At the DFT-r2SCAN level, triclinic Ca2AgIrO6 [P1] shows an effective electron mass along a direction 16° from [010] of 1.4 m₀, an effective mass mn* for electrons 18° away from the a axis of 3.7 m₀ and an electron effective mass at 8° from c* of 15 m₀.
According to DFT-r2SCAN, tetragonal LiZn2InS4 [I-42m] has a me* in the ab plane of 0.26 m₀ and a me* along c of 0.28 m₀.
According to r²SCAN+rVV10, orthorhombic Cs2CaIBr3 [Immm] has a me* along a of 0.40 m₀, an effective electron mass in the b direction of 0.41 m₀ and a me* along c of 0.43 m₀.
According to DFT-r2SCAN, monoclinic Cs2SrPuO4 [P2/m] has a me* (9° from [10−1]) of 1.8 m₀, a me* (2° from [101]) of 6.1 m₀ and an effective electron mass in the b direction of 6.4 m₀.
At the DFT-r2SCAN level, hexagonal PrNHCl [P63mc] shows a me* in the ab plane of 0.87 m₀ and a me* along c of 1.6 m₀.
According to r²SCAN+rVV10, RbYCuBr5 [C2/c] has an electron effective mass in a direction tilted 7 degrees from the c axis of 0.55 m₀, an effective electron mass in the b direction of 1.3 m₀ and a me* at 7° from the (100) plane normal of 1.5 m₀.
At the r²SCAN+U level, CsCaUCl6 [P-31c] shows a me* in the ab plane of 7.8 m₀.
At the r²SCAN+rVV10 level, Cs2YbBr2F2 [I4/mmm] shows a me* in the ab plane of 0.41 m₀ and a me* along c of 0.31 m₀.
According to r²SCAN+rVV10, NaInTe2 [I4/mcm] has a me* in the ab plane of 0.27 m₀ and a me* along c of 0.23 m₀.
At the DFT-r2SCAN level, tetragonal HgSbF6 [P42/mcm] shows a me* in the ab plane of 1.1 m₀ and a me* along c of 0.63 m₀.
At the r²SCAN+rVV10 level, monoclinic C8H20Br4N2Pb [P21/c] shows an effective electron mass in the b direction of 0.29 m₀ and a me* along c of 0.32 m₀.
At the DFT-r2SCAN level, NdPmO2S [P3m1] shows a me* in the ab plane of 0.60 m₀ and a me* along c of 0.84 m₀.
According to r²SCAN+rVV10, monoclinic Ag3As11 [Cm] has an electron effective mass at 21° from c* of 0.16 m₀, a me* (2° from [10−1]) of 0.22 m₀ and an effective electron mass in the b direction of 0.38 m₀.
According to r²SCAN+U, YMnO3 [P63cm] has a me* in the ab plane of 0.68 m₀ and a me* along c of 11 m₀.
According to r²SCAN+rVV10, rhombohedral Na4DySc3Te8 [R-3m] has a me* in the ab plane of 0.57 m₀ and a me* along c of 1.1 m₀.
At the DFT-r2SCAN level, tetragonal Nb2Co2InSb [I-42d] shows a me* in the ab plane of 1.3 m₀ and a me* along c of 1.5 m₀.